| Crystal | Symmetry | System | Functional | Result | experiment |
|---|---|---|---|---|---|
| (01-12) rhombohedral hafnium nickel silicide HfNi6Si4 surface | R-3m | non-spin-polarized | DFT-PBEsol | E_vac − EF 4.5 eV | - |
| tetragonal Pr-Pd-Cd compound Pr2Pd2Cd | P4/mbm | - | DFT-r2SCAN | bulk modulus K 77 GPa | - |
| rhombohedral Ti-Co-Sn compound Ti2Co3Sn2 | R3m | - | DFT-r2SCAN | ΔEf -0.3 eV atom⁻¹ | - |
| AlHf4N3 | P63/mmc | (10-13) surface | DFT-r2SCAN | surface energy γ 2.2 J/m2 | - |
| BiCuS2 | Pnma | - | r2SCAN+rVV10 | ΔEf -0.4 eV atom⁻¹ | formation enthalpy = -138.2 kJ/mol (298 K, EMF) |
| monoclinic barium calcium germanide Ba3CaGe2 | P21/m | - | r2SCAN+rVV10 | G-modulus 16 GPa; Young modulus 41 GPa | - |
| monoclinic titanium molybdenum nitride Ti5MoN6 | C2/m | - | RPBE | CO adsorption energy (RPBE) -1.243 eV | - |
| cubic titanium tin oxide Ti3SnO | Pm-3m | - | DFT-r2SCAN | mean atomic volume 15 Å³/atom | - |
| (10-1) monoclinic nickel zirconium telluride Ni2ZrTe3 surface | P21/m | - | r2SCAN+rVV10 | surface energy γ 0.2 J/m2 | - |
| (331) cubic Sr-Ir compound SrIr2 surface | Fd-3m | - | DFT-r2SCAN | surface energy γ 1.4 J/m2 | - |
| Al8As7N | F-43m | - | DFT-r2SCAN | mean atomic volume 21 Å³/atom | - |
| Pb3O2Br2 | C2/m | - | r2SCAN+rVV10 | ΔEf -1.2 eV atom⁻¹ | Pb3O2Br2 (Pnma): formation enthalpy = -738.06 kJ/mol |